DFT (r2SCAN) predicts that an In atom (neighbours O at 2.04, 2.11, 2.31 and 2.39 Å; H at 1.78 Å; nearest metal In at 3.23 Å; 1.78 Å from the defect) at an O vacancy holding one H (charge +1; as H on metal; the missing O was bonded to 3 In; nearest metals In at 2.1 Å, In at 2.3 Å, In at 2.4 Å, Zn at 3.1 Å and In at 3.8 Å) in amorphous indium zinc oxide with an atomic In:Zn ratio of 5:1 (remark: such values missed their lab check, which had only other elements; a learned potential made the glass; the sign means little, as η is near 1) has a ¹¹⁵In nuclear quadrupole coupling constant (C_Q) of 331 MHz and an EFG asymmetry parameter η of 0.91.